Computed values

| Formula | Symmetry | Functional | Result |
|---|---|---|---|
| Zr2Ti2C3 | #12 | r2SCAN | resistivity at 300 K of a square wire 8 nm wide in r2SCAN, with any correction for spin-orbit coupling 26.3 μΩ cm; Drude lifetime of the electrons at 300 K in r2SCAN, with any correction for spin-orbit coupling 17.5 fs; phonon-limited resistivity at 77 K by Ziman's formula in r2SCAN, with any correction for spin-orbit coupling 1.40 μΩ cm; plasma energy in r2SCAN 3.45 eV; rise of the phonon-limited resistivity with temperature at 300 K in r2SCAN, with any correction for spin-orbit coupling 0.483 % per K; ratio of the highest to the lowest resistivity by direction in r2SCAN, with any correction for spin-orbit coupling 3.26 |
| LaRuSi | #129 | r2SCAN | resistivity at 300 K of a square wire 8 nm wide in r2SCAN, with any correction for spin-orbit coupling 54.4 μΩ cm; Drude lifetime of the electrons at 300 K in r2SCAN, with any correction for spin-orbit coupling 7.4 fs; phonon-limited resistivity at 77 K by Ziman's formula in r2SCAN, with any correction for spin-orbit coupling 9.76 μΩ cm; plasma energy in r2SCAN, with any correction for spin-orbit coupling 3.53 eV; rise of the phonon-limited resistivity with temperature at 300 K in r2SCAN, with any correction for spin-orbit coupling 0.358 % per K; ratio of the highest to the lowest resistivity by direction 1.34 |
| B2 ScPd | - | r2SCAN | resistivity at 300 K of a square wire 8 nm wide in r2SCAN, with any correction for spin-orbit coupling 16.5 μΩ cm; Drude lifetime of the electrons at 300 K in r2SCAN, with any correction for spin-orbit coupling 9.9 fs; phonon-limited resistivity at 77 K by Ziman's formula in r2SCAN, with any correction for spin-orbit coupling 2.21 μΩ cm; plasma energy in r2SCAN, with any correction for spin-orbit coupling 6.77 eV; rise of the phonon-limited resistivity with temperature at 300 K in r2SCAN, with any correction for spin-orbit coupling 0.346 % per K; ratio of the highest to the lowest resistivity by direction in r2SCAN, with any correction for spin-orbit coupling 1.00 |
| molybdenum monoarsenide | #187 | r2SCAN | resistivity at 300 K of a square wire 8 nm wide in r2SCAN, with any correction for spin-orbit coupling 21.7 μΩ cm; Drude lifetime of the electrons at 300 K in r2SCAN, with any correction for spin-orbit coupling 13.5 fs; phonon-limited resistivity at 77 K by Ziman's formula 1.80 μΩ cm; plasma energy in r2SCAN, with any correction for spin-orbit coupling 4.99 eV; rise of the phonon-limited resistivity with temperature at 300 K in r2SCAN, with any correction for spin-orbit coupling 0.377 % per K; ratio of the highest to the lowest resistivity by direction in r2SCAN, with any correction for spin-orbit coupling 1.34 |
| Zr2N | #136 | r2SCAN | resistivity at 300 K of a square wire 8 nm wide in r2SCAN, with any correction for spin-orbit coupling 22.3 μΩ cm; Drude lifetime of the electrons at 300 K in r2SCAN, with any correction for spin-orbit coupling 11.3 fs; phonon-limited resistivity at 77 K by Ziman's formula in r2SCAN, with any correction for spin-orbit coupling 2.68 μΩ cm; plasma energy in r2SCAN, with any correction for spin-orbit coupling 3.98 eV; rise of the phonon-limited resistivity with temperature at 300 K in r2SCAN, with any correction for spin-orbit coupling 0.420 % per K; ratio of the highest to the lowest resistivity by direction 2.81 |
| InZr3N2 | #194 | r2SCAN | resistivity at 300 K of a square wire 8 nm wide in r2SCAN, with any correction for spin-orbit coupling 114.1 μΩ cm; Drude lifetime of the electrons at 300 K in r2SCAN, with any correction for spin-orbit coupling 7.6 fs; phonon-limited resistivity at 77 K by Ziman's formula 10.11 μΩ cm; plasma energy in r2SCAN, with any correction for spin-orbit coupling 2.67 eV; rise of the phonon-limited resistivity with temperature at 300 K in r2SCAN, with any correction for spin-orbit coupling 0.407 % per K; ratio of the highest to the lowest resistivity by direction in r2SCAN, with any correction for spin-orbit coupling 1.06 |
| lanthanum monogermanide | #63 | r2SCAN | resistivity at 300 K of a square wire 8 nm wide in r2SCAN, with any correction for spin-orbit coupling 68.0 μΩ cm; Drude lifetime of the electrons at 300 K in r2SCAN, with any correction for spin-orbit coupling 8.5 fs; phonon-limited resistivity at 77 K by Ziman's formula 12.30 μΩ cm; plasma energy in r2SCAN, with any correction for spin-orbit coupling 2.96 eV; rise of the phonon-limited resistivity with temperature at 300 K in r2SCAN, with any correction for spin-orbit coupling 0.350 % per K; ratio of the highest to the lowest resistivity by direction in r2SCAN, with any correction for spin-orbit coupling 1.63 |
| Co3NiSi8 | #221 | r2SCAN | resistivity at 300 K of a square wire 8 nm wide in r2SCAN, with any correction for spin-orbit coupling 23.3 μΩ cm; Drude lifetime of the electrons at 300 K in r2SCAN, with any correction for spin-orbit coupling 16.4 fs; phonon-limited resistivity at 77 K by Ziman's formula in r2SCAN, with any correction for spin-orbit coupling 0.70 μΩ cm; plasma energy in r2SCAN, with any correction for spin-orbit coupling 5.91 eV; rise of the phonon-limited resistivity with temperature at 300 K in r2SCAN, with any correction for spin-orbit coupling 0.423 % per K; ratio of the highest to the lowest resistivity by direction in r2SCAN, with any correction for spin-orbit coupling 1.00 |
| Sc5Si3 | P63/mcm | r2SCAN | resistivity at 300 K of a square wire 8 nm wide in r2SCAN, with any correction for spin-orbit coupling 122.7 μΩ cm; Drude lifetime of the electrons at 300 K in r2SCAN, with any correction for spin-orbit coupling 15.3 fs; phonon-limited resistivity at 77 K by Ziman's formula in r2SCAN, with any correction for spin-orbit coupling 12.65 μΩ cm; plasma energy in r2SCAN, with any correction for spin-orbit coupling 1.84 eV; rise of the phonon-limited resistivity with temperature at 300 K 0.380 % per K; ratio of the highest to the lowest resistivity by direction in r2SCAN, with any correction for spin-orbit coupling 1.24 |
| alpha-ThSi2-type lanthanum disilicide | #141 | r2SCAN | resistivity at 300 K of a square wire 8 nm wide in r2SCAN, with any correction for spin-orbit coupling 36.3 μΩ cm; Drude lifetime of the electrons at 300 K in r2SCAN, with any correction for spin-orbit coupling 8.9 fs; phonon-limited resistivity at 77 K by Ziman's formula in r2SCAN, with any correction for spin-orbit coupling 2.82 μΩ cm; plasma energy in r2SCAN, with any correction for spin-orbit coupling 4.96 eV; rise of the phonon-limited resistivity with temperature at 300 K in r2SCAN, with any correction for spin-orbit coupling 0.385 % per K; ratio of the highest to the lowest resistivity by direction 1.08 |
| YAlC | #63 | r2SCAN | resistivity at 300 K of a square wire 8 nm wide in r2SCAN, with any correction for spin-orbit coupling 41.1 μΩ cm; Drude lifetime of the electrons at 300 K in r2SCAN, with any correction for spin-orbit coupling 28.8 fs; phonon-limited resistivity at 77 K by Ziman's formula in r2SCAN, with any correction for spin-orbit coupling 1.87 μΩ cm; plasma energy in r2SCAN, with any correction for spin-orbit coupling 2.77 eV; rise of the phonon-limited resistivity with temperature at 300 K in r2SCAN, with any correction for spin-orbit coupling 0.459 % per K; ratio of the highest to the lowest resistivity by direction 2.29 |
| CsCl-type RhZn | - | r2SCAN | resistivity at 300 K of a square wire 8 nm wide in r2SCAN, with any correction for spin-orbit coupling 15.2 μΩ cm; Drude lifetime of the electrons at 300 K in r2SCAN, with any correction for spin-orbit coupling 19.6 fs; phonon-limited resistivity at 77 K by Ziman's formula in r2SCAN, with any correction for spin-orbit coupling 0.84 μΩ cm; plasma energy in r2SCAN, with any correction for spin-orbit coupling 7.30 eV; rise of the phonon-limited resistivity with temperature at 300 K in r2SCAN, with any correction for spin-orbit coupling 0.354 % per K; ratio of the highest to the lowest resistivity by direction in r2SCAN, with any correction for spin-orbit coupling 1.00 |
| Zr4NiGe | #97 | r2SCAN | resistivity at 300 K of a square wire 8 nm wide in r2SCAN, with any correction for spin-orbit coupling 82.9 μΩ cm; Drude lifetime of the electrons at 300 K in r2SCAN, with any correction for spin-orbit coupling 5.9 fs; phonon-limited resistivity at 77 K by Ziman's formula in r2SCAN, with any correction for spin-orbit coupling 16.78 μΩ cm; plasma energy in r2SCAN, with any correction for spin-orbit coupling 3.00 eV; rise of the phonon-limited resistivity with temperature at 300 K 0.352 % per K; ratio of the highest to the lowest resistivity by direction in r2SCAN, with any correction for spin-orbit coupling 1.48 |
| Ca2Pd2Ag | #71 | r2SCAN | resistivity at 300 K of a square wire 8 nm wide in r2SCAN, with any correction for spin-orbit coupling 22.2 μΩ cm; Drude lifetime of the electrons at 300 K in r2SCAN, with any correction for spin-orbit coupling 29.7 fs; phonon-limited resistivity at 77 K by Ziman's formula in r2SCAN, with any correction for spin-orbit coupling 1.43 μΩ cm; plasma energy in r2SCAN, with any correction for spin-orbit coupling 4.80 eV; rise of the phonon-limited resistivity with temperature at 300 K in r2SCAN, with any correction for spin-orbit coupling 0.347 % per K; ratio of the highest to the lowest resistivity by direction in r2SCAN, with any correction for spin-orbit coupling 1.65 |
| La2InGe2 | #127 | r2SCAN | resistivity at 300 K of a square wire 8 nm wide in r2SCAN, with any correction for spin-orbit coupling 49.3 μΩ cm; Drude lifetime of the electrons at 300 K in r2SCAN, with any correction for spin-orbit coupling 7.8 fs; phonon-limited resistivity at 77 K by Ziman's formula in r2SCAN, with any correction for spin-orbit coupling 12.52 μΩ cm; plasma energy in r2SCAN, with any correction for spin-orbit coupling 3.17 eV; rise of the phonon-limited resistivity with temperature at 300 K 0.347 % per K; ratio of the highest to the lowest resistivity by direction in r2SCAN, with any correction for spin-orbit coupling 2.44 |
| ScIn2 | Cmmm | r2SCAN | resistivity at 300 K of a square wire 8 nm wide in r2SCAN, with any correction for spin-orbit coupling 29.9 μΩ cm; Drude lifetime of the electrons at 300 K in r2SCAN, with any correction for spin-orbit coupling 14.1 fs; phonon-limited resistivity at 77 K by Ziman's formula 3.20 μΩ cm; plasma energy in r2SCAN, with any correction for spin-orbit coupling 4.28 eV; rise of the phonon-limited resistivity with temperature at 300 K in r2SCAN, with any correction for spin-orbit coupling 0.357 % per K; ratio of the highest to the lowest resistivity by direction in r2SCAN, with any correction for spin-orbit coupling 1.81 |